Calculated properties

PBE gives a Hf substitutional on Zr (site 1 of 2) in Zr₃TiN₄ (P4/mmm, #123) (+0.75% (001) epitaxial strain, dopant fraction 1/12) a mean density of states in a window of roughly ±0.4 eV centred on EF of 0.392 states/eV per atom.

PBE predicts that the (001) facet of orthorhombic PbF₂ (11.5 Å slab) has an electron affinity of 2.15 eV.

PBE gives a neutral N vacancy in WC-type NbN (P6̄m2, #187) (36-atom supercell, Nb-rich conditions) a formation energy E_f of 1.94 eV.

PBE predicts that neutral vanadium on the Nb site in TaNb₂VO₁₀ (P4̄, #81) (28-atom host supercell) has a calculated maximum bandgap in the neighbourhood of the Fermi energy of 1.585 eV and a calculated HOMO-LUMO energy gap ΔEHL of 1.585 eV.